Calculations on a (100) slab of tetragonal zirconium manganese phosphide (ZrMn2P2) in I4/mmm (3.8 Å film) with GGA-PBEsol yield a surface energy γ of 2.54 J m⁻².
Calculations on Se substituting for O in CuRh2O4 in Fd-3m (1 in 16) with HSE03 yield a total magnetic moment per cell of 4 μB and a max. atomic spin moment m_s of 0.707 μB.
With PBEsol+DMFT, we obtain for monoclinic MoReS3Se in P2/m a maximum dynamically screened moment of a d shell in the paramagnetic state of 0.118 μB, a maximum short-time (τ = 0) d-shell moment of 1.736 μB and a mass enhancement m*/m of 1.035.
Calculations on Y2Ni2Cu3 in C2/m with GGA-PBEsol yield an incompressibility of 109 GPa.
Calculations on a neutral Al-on-Ge antisite in tetragonal lanthanum aluminum germanide (La2AlGe2) in P4/mbm (30-atom cell, from the pure elements) with SevenNet-0 (machine-learned potential) yield a formation energy E_f of 0.73 eV.
Calculations on a (100) slab of tetragonal tantalum aluminum oxide (Ta2AlO6) in P4_2/mnm (9.3 Å film) with r²SCAN+rVV10 yield a surface energy γ of 1.34 J m⁻².
With HSE, we obtain for a neutral In vacancy (site 1 of 4) in SrMg2In9 in P4/mmm (24-atom cell) an electronic DOS in a window of about ±0.4 eV centered on the Fermi energy of 0.383 states/eV per atom.
Calculations on Ni substituting for Cu (4-fold site) in Sr3Cu9Al2 in C2/m (1 in 18) with r²SCAN yield an electronic DOS in a window of about ±0.4 eV centered on the Fermi energy of 0.420 states/eV per atom.
With WC, we obtain for the monoclinic intermetallic Rh2Cu5 (110) surface in C2/c (8.3 Å film) a work function φ of 4.90 eV.
Calculations on a nanosheet of monoclinic KSnFI2 in P2_1/m (1 layer) with r²SCAN+rVV10 yield a reciprocal of the direction-averaged inverse hole effective mass of 0.688 mₑ.
With PBEsol+DMFT, we obtain for Na-site Sr (site 1 of 2) in monoclinic Na2MnSiO4 (sodium manganese orthosilicate) in Pc (1 in 8) a maximum dynamically screened moment of a d shell in the paramagnetic state of 4.838 μB and a maximum short-time (τ = 0) d-shell moment of 4.854 μB.
With MACE-MPA-0 (machine-learned potential), we obtain for rhombohedral ordered PbS0.5Se0.25Te0.25 in R-3m an incompressibility of 44 GPa.
Calculations on a neutral missing Mg atom in rhombohedral intermetallic BaMgAuAg in R3m (32-atom cell) with HSE yield an electronic DOS in a window of about ±0.4 eV centered on the Fermi energy of 0.421 states/eV per atom.
Calculations on the (100) surface of MnNi2Zn in I4/mmm (5.6 Å film) with WC yield a net magnetization of 1.18 μB per atom.
With GGA-PBEsol, we obtain for tetragonal intermetallic V5W2Cr in I4/mmm a volume per atom of 13.3 Å³ per atom.
With rev-vdW-DF2, we obtain for Si substituting for Bi in Mg2InBi in P4/mmm (1 in 8) an electronic DOS in a window of about ±0.4 eV centered on the Fermi energy of 0.389 states/eV per atom.
With LAK, we obtain for neutral N in an interstitial position in trigonal lanthanum rhodium aluminum germanide (La3RhAl3Ge2) in P31m (27-atom cell, from the pure elements) (remark: doubtful: it includes the strain energy of another functional's geometry) a formation energy E_f of -0.57 eV.
With r²SCAN+SOC, we obtain for Zn substituting for Au (11-fold site) in Au2CuSn in R3m (3.85% Zn) (remark: doubtful) an electronic DOS in a window of about ±0.4 eV centered on the Fermi energy of 0.286 states/eV per atom.
Calculations on a neutral Sb-on-Te antisite (next to 2 Bi and 4 Sb) in BiSb5Se6Te3 in P1 (30-atom cell) with rVV10 yield a theoretical largest energy gap near the Fermi level of 0.266 eV and a theoretical energy separation between the highest filled and lowest empty states of 0.000 eV.
Calculations on the (100) surface of VGeSb in P4/nmm (5.4 Å film) with HSEsol (remark: doubtful) yield a work function φ of 4.41 eV.
With rVV10, we obtain for Cl substituting for S (site 2 of 6) in NbW3S6Te2 in P3m1 (1 in 18) an electronic DOS in a window of about ±0.4 eV centered on the Fermi energy of 0.252 states/eV per atom.
With r²SCAN, we obtain for Al-site Sn in orthorhombic intermetallic TiNbGaAl in Pmmm (1 in 8) an electronic DOS in a window of about ±0.4 eV centered on the Fermi energy of 0.513 states/eV per atom.
With HSE, we obtain for tetragonal Cu2La2O2SSe in P4mm a theoretical E_gap of 2.86 eV.
Calculations on Se-site S in monoclinic Cu2HgSnSeTe3 in Cm (1 in 4) with GGA-PBEsol yield an electronic DOS in a window of about ±0.4 eV centered on the Fermi energy of 0.156 states/eV per atom.